* single Mo adatom on Cu(111) with Sn in a quarter of its top layer: r2SCAN+rVV10 (remark: functionals disagree on its spin; the added element's arrangement is assumed) distance to the nearest Cu atom (at the easiest hop's saddle) 2.43 Å, height above the clean surface's outermost atom (at the easiest hop's saddle) 1.49 Å, Bader charge (at the easiest hop's saddle) 0.41 e, magnitude of its Hirshfeld spin moment (at the easiest hop's saddle) 3.84 μB
* elemental silicon-I, Na$_\text{i}$, charge +1, no free-carrier scattering: r2SCAN + T-matrix and Boltzmann transport (remark: this method missed its lab check on dopants that give free carriers) threshold defect concentration (lowering the lattice thermal conductivity at 300 K by 10%) 1.7e+19 cm⁻³, threshold defect concentration (lowering the lattice thermal conductivity at 300 K by 50%) 3.2e+20 cm⁻³
* aniline adsorbed on α-cristobalite SiO2(101) with 2.4 OSiMe3 and 2.4 OH per nm², coverage 0.61 per nm², intact: r2SCAN+rVV10 (remark: distant slab atoms move, so it may depend on the cell's size; one of several forms of this termination) deformation energy of the surface 0.20 eV, deformation energy of the adsorbate 0.05 eV, interaction energy of the deformed adsorbate and surface -1.09 eV, nonlocal dispersion term of the adsorption energy -0.40 eV
* reaction HF + SiF$_{2}$(GeH$_{3}$)$_{2}$ → SiF$_{3}$(GeH$_{3}$) + GeH$_{4}$ in aqueous solution, undissociated molecules at 1 mol/L in pure water, no explicit solvent: r2SCAN-D4/SMD//B3LYP-D4 (remark: checked against only a few measurements; the continuum hydrates HF too weakly) Gibbs energy of reaction at 25 °C -139.1 kJ/mol
* a free-standing (101) film of 2 cation layers cut from polar orthorhombic (Pmn21) HfO2, indexed on a 3.4 × 5.1 × 3.8 Å cell, bare, faces named by its polarization as cut: PBEsol on r2SCAN+rVV10 geometries (remark: not checked against measurements; the film left that phase as it relaxed, and what it became depends on the search) excess energy per surface area (mean of both faces, relative to the crystal) 1.305 J/m², energy relative to the bulk monoclinic (P21/c) phase 1179.4 meV per cation, vacuum level at the polarization's positive face minus that at its negative face 0.00 eV
* the reaction AlH3Br* → AlH3* + Br* on Al-terminated Al3Ta(110): harmonic transition-state theory on RPBE//rev-vdW-DF2 log10 of the forward rate constant in s⁻¹ (200 °C) 11.6, log10 of the forward rate constant in s⁻¹ (300 °C) 11.9, log10 of the forward rate constant in s⁻¹ (400 °C) 12.1, log10 of the backward rate constant in s⁻¹ (300 °C, per site at unit coverages) 10.5
* amorphous InGaZnO$_{4}$ (a-InGaZnO$_{4}$), Zn atom (bonded to 4 O at 1.90 to 2.14 Å), defect-free, quenched sample 2: HSE06 on r2SCAN geometries (remark: such values missed their lab check; a learned potential made the glass) quadrupole coupling C_Q of ⁶⁷Zn -25.3 MHz
* amorphous In$_{2}$O$_{3}$ (a-In$_{2}$O$_{3}$), In atom (bonded to 6 O at 2.13 to 2.29 Å), defect-free, quenched sample 1: r2SCAN with semicore states (remark: such values missed their lab check, which had only other elements; a learned potential made the glass) quadrupole coupling C_Q of ¹¹⁵In 173 MHz
* gaseous ZnMe2(thf), name: dimethyl(tetrahydrofuran)zinc: ωB97M-V//ωB97X-D3(BJ) (remark: not checked against measurements) vertical ionization energy 8.82 eV, adiabatic ionization energy 7.71 eV
* gaseous BH3(PH3), name: trihydrido(phosphine)boron: B2GP-PLYP-D3(BJ)//ωB97X-D3(BJ) (remark: not checked against measurements; the ion is at best metastable) anion vertical detachment energy (the anion is in loosely held pieces) 2.53 eV
* In-Ga-O in the amorphous phase (In:Ga at. ratio 1:5), O atom (bonded to 3 Ga; 3.94 Å from the defect) at an O vacancy (charge +2; the missing O was bonded to 4 Ga; nearest metals Ga at 2.2 Å, Ga at 2.2 Å, Ga at 2.5 Å, Ga at 2.7 Å and Ga at 3.5 Å): HSE06 on r2SCAN geometries (remark: such values missed their lab check; a learned potential made the glass) quadrupole coupling C_Q of ¹⁷O 4.66 MHz
* N(Si)2(Ga) dangling-bond defect near the interfaces of Si$_{3}$N$_{4}$ with the polar faces of Al$_{0.25}$Ga$_{0.75}$N, 1.1 Å into the amorphous Si3N4 from interface 1, the metal face, (0001), of Al0.25Ga0.75N against Si3N4, total charge 0, reaction: N• + H2 → N-H + H: RPBE + transition-state theory with a kT/h prefactor (remark: one path at one site in one model; the released atom ends up bonded, not free; more than one step, with one saddle converged; not checked against measurements) log10 of the zero-point-corrected forward rate per second (at 125 °C) 10.6, log10 of the zero-point-corrected forward rate per second (at 400 °C) 11.8, log10 of the zero-point-corrected reverse rate per second (at 125 °C) -10.2, log10 of the zero-point-corrected reverse rate per second (at 400 °C) -0.5
* HfZrO4 in Pc, C on O's site next to interstitial H, polar orthorhombic phase, Hf and Zr in alternate (001) planes, charge +1, at a 3-fold site of O, C1 symmetry, local vibrational mode: the 2nd highest of 4, a bend or wag of H across its bond to C: PBEsol at r2SCAN's lattice (remark: the structure may be metastable in r2SCAN) harmonic wavenumber 1187 cm-1
* corundum (aluminum(III) oxide), Sb$_\text{Al}$, charge +1, spin 1/2, about C3 symmetry, nucleus: O with 3 Al at 1.89 to 2.03 Å and 1 Sb at 2.11 Å, 2.11 Å from the atom with the most spin, mean of 3 alike: HSE06 hybrid DFT (remark: this charge is never the stable one) net p spin on the atom (in its PAW sphere) 0.036 electrons
* amorphous In-Ga-Zn oxide (In:Ga:Zn = 4:1:1), Ga atom (bonded to 4 O; 3.93 Å from the defect) at an O vacancy (charge +2; the missing O was bonded to 2 In, 1 Ga and 1 Zn; nearest metals Ga at 2.3 Å, In at 2.3 Å, In at 2.5 Å, Zn at 2.7 Å and In at 3.6 Å): r2SCAN meta-GGA (remark: not checked against measurements; a learned potential made the glass; includes a lasting rearrangement of the glass; without the cell's charged background, about 0.2 eV higher per unit of positive charge; with the core hole its sign may differ) initial-state Ga 1s binding-energy shift (relative to its element's mean in the defect-free film) 0.12 eV, initial-state Ga 1s binding-energy shift (relative to the same atom without the defect) 0.31 eV
* F at the Σ5 (001) twist GB in fcc Rh, one solute atom per 0.72 nm²: r2SCAN meta-GGA (remark: not checked against measurements) free-surface segregation energy from a substitutional site in bulk Rh (negative if bound) (solute left where the cleavage finds it) -3.47 eV
* alpha-gallium mononitride, Si$_\text{Ga}$: DD-RSH-CAM distance from the Si atom to its nearest neighbour, N (charge +1) 1.78 Å, displacement of the Si atom from the lattice site (charge +1) 0.00 Å
* a shorted capacitor of polar (Pca21) Hf0.5Zr0.5O2 (001) between Mo(110) electrodes, 8 cation planes thick, ordered alloy, bcc Mo strained to fit the film, abrupt single-domain model, polarization counted from cubic fluorite, with La in place of all the outermost cations and 1/2 O removed for each outermost cation at its top interface, at the top electrode: PBEsol on r2SCAN+rVV10 geometries (remark: the same calculation in r2SCAN+rVV10 missed its lab check; includes any change in the interface's bonding) change in the electron barrier on polarization switching (pointing away from the electrode minus toward it) 0.69 eV
* gaseous GaCl3(py), name: trichloro(pyridine)gallium: binary-encounter-Bethe (BEB) theory on Hartree-Fock orbitals with an ωB97M-V threshold (remark: not checked against measurements) electron-impact ionization rate coefficient (Maxwellian electrons, kT = 2 eV) 3.7e-16 m³/s, electron-impact ionization rate coefficient (Maxwellian electrons, kT = 3 eV) 3.6e-15 m³/s, electron-impact ionization rate coefficient (Maxwellian electrons, kT = 5 eV) 2.7e-14 m³/s, electron-impact ionization rate coefficient (Maxwellian electrons, kT = 10 eV) 1.5e-13 m³/s
* one Cd atom on free-standing monolayer 1H-WS2 with one S vacancy in the upper face, at the transition state for passing through: r2SCAN+rVV10 deformation energy of the sheet 7.55 eV
* formation of Ir(CO)$_{2}$* and CH$_{3}$C(O)CHC(CH$_{2}$)O* from Ir(CH$_{3}$C(O)CHC(CH$_{2}$)O)(CO)$_{2}$* on IrAl(110) terminated by both Al and Ir atoms: harmonic transition-state theory on RPBE//rev-vdW-DF2 log10 of the forward rate constant in s⁻¹ (200 °C) 5.8, log10 of the forward rate constant in s⁻¹ (300 °C) 7.3, log10 of the forward rate constant in s⁻¹ (400 °C) 8.3, log10 of the backward rate constant in s⁻¹ (300 °C, per site at unit coverages) 0.5
* Mo(110), with half a layer of O in threefold hollows (2×1), band of the antisymmetric Mo-O stretch of O bonded to three Mo (the higher in wavenumber of 2 such; 8 modes per cell), 1.1 nm² cell: r2SCAN+rVV10 (remark: such values missed their lab check in r2SCAN+rVV10) harmonic wavenumber (intensity-weighted mean) 452 cm-1
* orthorhombic Hf0.5Zr0.5O2 between W(001) electrodes with 6.0 more O per nm², Hf atom (bonded to 7 O at 2.06 to 2.33 Å; 5.4 Å into the orthorhombic Hf0.5Zr0.5O2 from the electrode's outer plane that the polarization points towards) in a stack: r2SCAN meta-GGA (remark: one small model of the interface; the stack has a lower, rebuilt form) Bader charge of Hf (ground state) 2.73 e
* the gas-phase dissociative ionization e⁻ + CoCl2(NCMe) → CoCl(NCMe)⁺ + Cl + 2 e⁻, NCMe: acetonitrile: B2GP-PLYP-D3(BJ)//ωB97X-D3(BJ) (remark: not checked against measurements) thermochemical threshold energy at 0 K 10.53 eV